compound & space group & case & experiment & theory & remark & result \\
\hline
PdV$_2$N & #194 & on the lattice of Ti2PdN & - & HISS & - & calculated band gap 0.00 eV \\
RhNa$_2$ & #225 & at 1 GPa & - & r2SCAN meta-GGA & - & V/N 24.6 Å^3/atom \\
CdTl$_2$GeS$_4$ & #121 & - & - & PET-MAD-S 1.6 (machine-learned potential) & - & incompressibility 30 GPa \\
TaSe2 & P-6m2 & -1% biaxial strain in the (0001) plane & unstrained TaSe2 (phase not stated): band gap = 0 eV (a metal, no gap) & HSE06+D3(BJ) & - & calculated band gap 0.00 eV \\
half-Heusler BiRhHf & - & - & - & PET-OMat-S (machine-learned potential) & - & longitudinal sound speed in the polycrystalline material 4.000 km/s; transverse sound velocity v$_t$ of the polycrystalline aggregate 2.061 km/s; Debye temperature from elastic wave velocities 244.9 K \\
kesterite SnZnCu$_2$S$_4$ & - & +1.2% biaxial strain in the (001) plane & - & DFT-LDA & - & strain energy E$_s$ 1.406 meV/atom; mean in-plane stress (negative in compression) 1.065 GPa \\
ScLaS$_2$ & #166 & on the lattice of LaYS2 & - & DFT (PBEsol) & - & electrical resistivity at 300 K 27.0 μΩ·cm \\
AgKTe & #187 & - & - & vdW-DF3-opt2 & - & formation enthalpy -0.62 eV per atom \\
Zn$_4$HgS$_3$Te$_2$ & #44 & - & - & DFT (PBEsol) & - & formation enthalpy -0.50 eV per atom \\
AlCuPdRh & #216 & - & - & mBEEF & - & DOS within ~0.2 eV of E$_F$ 0.313 states/eV per atom; Fermi-surface average of v$_F$ 5.823 10⁵ m/s \\
NiLiMg$_2$ & #123 & - & - & HSE06 hybrid DFT & doubtful: it includes the strain energy of another functional's geometry & formation enthalpy -0.05 eV per atom \\
AgCNTe & Pnnm & - & - & mTASK & - & calculated lowest direct bandgap 2.808 eV \\
Ac$_2$MgO$_4$ & #139 & - & - & MACE-MPA-0 (machine-learned potential) & - & lowest optical phonon frequency at Γ (imaginary shown as negative) 55.97 cm-1 \\
AgTlI4 & I-4 & at 3 GPa & - & r2SCAN+D3(BJ)-ATM & doubtful & ε$_∞$ (isotropic average) 7.014; mean long-wavelength refractive index 2.648 \\
Ga4CN2O & I-42m & on the lattice of Al4CN2O & - & HSE06 hybrid DFT & - & calculated lowest direct bandgap 3.432 eV \\
AlAuS$_2$ & #13 & +1.5% uniaxial strain along [001] & - & HSE06 hybrid DFT & - & unit-cell parameter a 6.954 Å; b-axis lattice constant 3.535 Å; lattice parameter c 6.243 Å; theoretical density 6.295 g cm⁻³; mean NN distance 2.345 Å; shortest bond length from S to its first coordination sphere 2.334 Å \\